Simulation summary

crystal, case, functional, remark, result
O vacancy at the 180° domain boundary on the (010) plane in polar Pca2₁ Hf0.5Zr0.5O2, "with the tetragonal pattern reversed and the polar layers in register, which is locally Pbca, cations ordered in planes that alternate along c, at +1% biaxial strain across the polar axis, charge 0, defect at (0.25, 0.75, 0.25) of the non-polar parent's cell, 3-fold O site, one defect per 53 Å² of wall", LDA on r2SCAN+rVV10 geometries, not checked against measurements, binding energy to the wall (positive if they attract) 0.020 eV; size of its energy difference between the two domains 0.001 eV
La substituting for Hf at the 180° domain wall on (010) in ferroelectric orthorhombic (Pca2_1) HfO2, "no sign change of the tetragonal X_2⁻ mode, polar layers in register, net charge -1, defect at fractional position (0, 0, 0) of the nonpolar parent, wall area 106 Å² per defect", r2SCAN+rVV10, "not checked against measurements; uncorrected for its images' field, which can attract the wall", binding energy to the wall (positive if they attract) 0.251 eV; size of its energy difference between the two domains 0.001 eV
O_N substitutional defect at the 180° DW on (21-30) in wz-GaN, "IDB* with kinks 2.5 u.c. apart, migration step = shift of the existing kinks, q = +1, A_wall = 87 Å² per defect", r2SCAN on r2SCAN+rVV10 geometries, "not checked against measurements; uncorrected for its images' field, which can attract the wall", binding energy to the wall (positive if they attract) 0.195 eV; size of its energy difference between the two domains 0.000 eV
Y_Al substitutional defect at the 180° DW on (21-30) in wz-AlN, "IDB* with kinks every 2½ cells, wall stepping by motion of these kinks, -2% biaxial strain perpendicular to the polar axis, charge state 0, one defect per 81 Å² of wall area", r2SCAN on r2SCAN+rVV10 geometries, not checked against measurements; a deeper place may be missing, binding energy to the wall (positive if they attract) 0.078 eV
a vacancy of O at the 180° domain wall on (010) in polar orthorhombic (Pca21) HfO2, "with the tetragonal pattern reversed and the polar layers in register, which is locally Pbca, at +1% biaxial strain across the polar axis, charge 0, defect at (0.25, 0.25, 0.25) of the non-polar parent's cell, 4-fold O site, one defect per 53 Å² of wall", PBEsol on r2SCAN+rVV10 geometries, not checked against measurements, binding energy to the wall (positive if they attract) 0.015 eV; size of its energy difference between the two domains 0.000 eV
Y substituting for Hf at the 180° domain wall on (100) in ferroelectric orthorhombic (Pca2_1) Hf0.5Zr0.5O2, "with the tetragonal pattern reversed and the polar layers in register, cations ordered in planes that alternate along c, charge -1, defect at (0, 0, 0) of the non-polar parent's cell, one defect per 51 Å² of wall", PBEsol on r2SCAN+rVV10 geometries, "not checked against measurements; uncorrected for its images' field, which can attract the wall", binding energy to the wall (positive if they attract) 0.101 eV; size of its energy difference between the two domains 0.004 eV
"wurtzite ZnO, 180° DW, (10-10) wall plane, V_O at the wall", "zigzag inversion domain wall IDB*, defect charge 0, one defect in every 101 Å² of wall plane", HSE06 on r2SCAN+rVV10 geometries, not checked against measurements, binding energy to the wall (positive if they attract) 0.074 eV; size of its energy difference between the two domains 0.000 eV
Zn in place of Al at the 180° domain wall on (10-10) in wurtzite AlN, "the zigzag inversion boundary IDB*, charge -1, one defect per 93 Å² of wall", r2SCAN on r2SCAN+rVV10 geometries, "not checked against measurements; uncorrected for its images' field, which can attract the wall", binding energy to the wall (positive if they attract) 0.047 eV; size of its energy difference between the two domains 0.000 eV
Nb_Ga substitutional defect at the 180° DW on (21-30) in wz-GaN, "IDB* with kinks 2.5 u.c. apart, migration step = shift of the existing kinks, q = +2, A_wall = 87 Å² per defect", HSE06 on r2SCAN+rVV10 geometries, "not checked against measurements; uncorrected for its images' field, which can attract the wall", binding energy to the wall (positive if they attract) 0.199 eV; size of its energy difference between the two domains 0.001 eV
W in place of Nb at the 180° domain wall on (11-20) in R3c LiNbO3, "the Y wall, charge +1, defect at (0.5, 0.5, 0.5) of the non-polar parent's rhombohedral cell, one defect per 82 Å² of wall", r2SCAN+rVV10, "not checked against measurements; uncorrected for its images' field, which can attract the wall", binding energy to the wall (positive if they attract) 0.034 eV; size of its energy difference between the two domains 0.000 eV
vacancy of O at the 180° domain wall on (11-20) in R3c LiNbO3, "Y-type domain wall, defect charge +2, position (0.875, 0.25, 0.625) referred to the paraelectric parent's rhombohedral cell, one defect per 82 Å² in the wall plane", HSE06 on r2SCAN+rVV10 geometries, "not checked against measurements; uncorrected for its images' field, which can attract the wall", binding energy to the wall (positive if they attract) 0.146 eV; size of its energy difference between the two domains 0.002 eV
Gd_Al substitutional defect at the 180° DW on (10-10) in wz-AlN, "zigzag inversion domain wall IDB*, defect charge 0, one defect in every 93 Å² of wall plane", LDA on r2SCAN+rVV10 geometries, not checked against measurements, binding energy to the wall (positive if they attract) 0.028 eV; size of its energy difference between the two domains 0.000 eV
Zr substituting for Hf at the 180° domain wall on (100) in ferroelectric orthorhombic (Pca2_1) HfO2, "no sign change of the tetragonal X_2⁻ mode, polar layers in register, net charge 0, defect at fractional position (0, 0, 0) of the nonpolar parent, wall area 51 Å² per defect", r2SCAN on r2SCAN+rVV10 geometries, not checked against measurements; the fixed cell favours places midway through a step, binding energy to the wall (positive if they attract) 0.007 eV
Ti_Al substitutional defect at the 180° DW on (21-30) in wz-AlN, "IDB* with kinks 2.5 u.c. apart, migration step = shift of the existing kinks, q = +1, A_wall = 82 Å² per defect", HSE06 on r2SCAN+rVV10 geometries, "not checked against measurements; uncorrected for its images' field, which can attract the wall", binding energy to the wall (positive if they attract) 0.084 eV; size of its energy difference between the two domains 0.001 eV
O vacancy at the 180° domain boundary on the (010) plane in polar Pca2₁ ZrO2, "Pbca-like wall, tetragonal distortion reversed, polar layers in registry, charge state 0, defect at (0.25, 0.25, 0.25) in the nonpolar parent cell, 4-fold coordinated O site, one defect per 54 Å² of wall area", HSE06 on r2SCAN+rVV10 geometries, not checked against measurements, binding energy to the wall (positive if they attract) 0.020 eV; size of its energy difference between the two domains 0.001 eV
Mg_Al–Hf_Al defect pair at the (10-10) 180° domain wall in wurtzite AlN, "IDB* (zigzag) domain wall, defect charge 0, positions (0.333, 0.667, 0) and (-0.667, -0.333, 0) in units of the non-polar parent lattice vectors, 93 Å² of wall per defect", HSE06 on r2SCAN+rVV10 geometries, not checked against measurements, binding energy to the wall (positive if they attract) 0.070 eV; size of its energy difference between the two domains 0.000 eV
"tetragonal PbTiO3, 180° DW, (100) wall plane, V_O at the wall", "under SrTiO3 epitaxial constraint on a and b, charge state +2, defect at (0.5, 0.5, 0) in paraelectric-cell coordinates, wall area per defect 145 Å²", LDA on r2SCAN+rVV10 geometries, "not checked against measurements; uncorrected for its images' field, which can attract the wall", binding energy to the wall (positive if they attract) 0.324 eV; size of its energy difference between the two domains 0.000 eV
a proton bound to O at the 180° domain wall on (100) in tetragonal PbTiO3, "with a and b clamped to SrTiO3, charge +1, defect at (0.5, 0, 0.5) of the non-polar parent's cell, one defect per 65 Å² of wall", PBEsol on r2SCAN+rVV10 geometries, "not checked against measurements; uncorrected for its images' field, which can attract the wall", binding energy to the wall (positive if they attract) 0.231 eV; size of its energy difference between the two domains 0.001 eV
La_Al substitutional defect at the 180° DW on (11-20) in wz-AlN, "armchair polarity inversion boundary, 0 charge state, one defect for every 107 Å² of boundary", PBEsol on r2SCAN+rVV10 geometries, not checked against measurements; a deeper place may be missing, binding energy to the wall (positive if they attract) 0.041 eV
Y substituting for Hf at the 180° domain wall on (010) in ferroelectric orthorhombic (Pca2_1) HfO2, "with the tetragonal pattern reversed and the polar layers in register, which is locally Pbca, at +1% biaxial strain across the polar axis, charge -1, defect at (0, 0, 0) of the non-polar parent's cell, one defect per 53 Å² of wall", r2SCAN on r2SCAN+rVV10 geometries, "not checked against measurements; uncorrected for its images' field, which can attract the wall", binding energy to the wall (positive if they attract) 0.053 eV; size of its energy difference between the two domains 0.000 eV
"(Mg_Al, O_N) defect pair at the 180° domain wall parallel to (11-20) in hexagonal wurtzite AlN", "armchair inversion domain boundary, charge state 0, defect pair at (0.333, 0.667, 0) and (0.333, 0.667, -0.5) in the nonpolar parent cell, wall area 107 Å² per pair", PBEsol on r2SCAN+rVV10 geometries, not checked against measurements, binding energy to the wall (positive if they attract) 0.080 eV; size of its energy difference between the two domains 0.480 eV
substitutional La on the Zr site with a paired O vacancy at the 180° domain boundary on the (100) plane in polar Pca2₁ ZrO2, "with the tetragonal pattern reversed and the polar layers in register, charge +1, defect at (0, 0, 0) and (0.25, -0.25, 0.25) of the non-polar parent's cell, 3-fold O site, one defect per 51 Å² of wall", r2SCAN on r2SCAN+rVV10 geometries, "not checked against measurements; the wall slides freely from some places; uncorrected for its images' field, which can attract the wall", binding energy to the wall (positive if they attract) 1.432 eV
an interstitial Li at the 180° domain wall on (010) in polar orthorhombic (Pca21) Hf0.5Zr0.5O2, "with the tetragonal pattern reversed and the polar layers in register, which is locally Pbca, cations ordered in planes that alternate along c, charge +1, defect at (0, 0, 0.5) of the non-polar parent's cell, one defect per 53 Å² of wall", r2SCAN on r2SCAN+rVV10 geometries, "not checked against measurements; uncorrected for its images' field, which can attract the wall", binding energy to the wall (positive if they attract) -0.002 eV; size of its energy difference between the two domains 0.000 eV
Ca-on-Pb substitution at the (101) wall between head-to-tail 90° domains in tetragonal PbTiO3, "q = 0, defect site (0, 0, 0) in the nonpolar parent cell, 89 Å² of wall per defect", HSE06 on r2SCAN+rVV10 geometries, not checked against measurements, binding energy to the wall (positive if they attract) 0.007 eV; size of its energy difference between the two domains 0.005 eV